Compound & Space group & Case & Functional & Result \\
\hline
rhombohedral Au$_{2}$Cu$_{3}$ & R$\bar{3}$m & - & HSE12 & calculated band gap 0.00 eV \\
Nb5Ga3 & - & (101) film, about 11 Å thick & HISS & calculated band gap 0.00 eV \\
Zr2TiNi4Ge4 & Immm & - & DFT (r2SCAN) & energy of formation -0.70 eV per atom \\
rhombohedral KS$_{2}$Sc & R$\bar{3}$m & - & DFT (r2SCAN) & energy of formation -2.06 eV per atom \\